DFT results

At the DFT-r2SCAN level, TaPd2 (No. 63) (+1.6% (001) biaxial strain) (remark: doubtful) shows a total energy per atom referenced to zero strain of 10.53 meV per atom and a half-trace of the in-plane stress tensor (compression negative) of 6.215 GPa.